Simulation summary

Cd3Zn3SeTe5 (space group P1), Ag substituting for Cd (site 2 of 3), 1 in 6 / HSE06 (remark: doubtful: it includes the strain energy of another functional's geometry) / substitution energy E_sub: 1.55 eV
Pd₅Ti₃ (space group P4/mmm, tetragonal), substitutional Sn impurity at the Pd site (next to 2 Pd and 8 Ti), 1 in 20 / HSE06 / substitution energy E_sub: 0.37 eV